First-principles data

| Crystal | Case | Theory | Remark | E_onset(with defect) − E_onset(without defect) for the same atom's O K-edge absorption [eV] | E_centroid(with defect) − E_centroid(without defect) for the same atom's O K-edge absorption [eV] |
|---|---|---|---|---|---|
| reduced-density amorphous InGaZnO4 (ρ = 4.75 g cm⁻³) | O atom (neighbours Ga at 1.84 Å (which has 4 O), In at 2.10 Å (4 O), In at 2.15 Å (6 O); 2.65 Å from the defect) at an O vacancy (charge 0; the missing O was bonded to 1 In, 1 Ga and 2 Zn; nearest metals Zn at 2.1 Å, Ga at 2.2 Å, In at 2.3 Å, Zn at 2.4 Å and Zn at 3.0 Å) | r²SCAN with a full core hole | such values missed their lab check; a learned potential made the glass | 0.14 | 0.14 |